Computed values

According to a study of an altermagnet's splitting in HSE06 (with r2SCAN+U's k-mesh correction), In1 Mn1 O5 Sr2 (space group No. 46) has a mean altermagnetic splitting in HSE06 of 0.016 eV. At the a study of an altermagnet's splitting in HSE06 (with r2SCAN+U+rVV10's k-mesh correction) level, nickel chloride (space group No. 58) (remark: from a coarse k-mesh) shows a mean altermagnetic splitting in HSE06 of 0.056 eV. At the a test of r2SCAN+U's magnetic order (no splitting calculated) level, CuCr2O4 (space group I41/amd) shows a mean altermagnetic splitting in HSE06 of 0.000 eV. At the a test of r2SCAN's magnetic order (no splitting calculated) level, Fe1 Mn1 O6 Sm2 (space group No. 14) shows a mean altermagnetic splitting in HSE06 of 0.000 eV.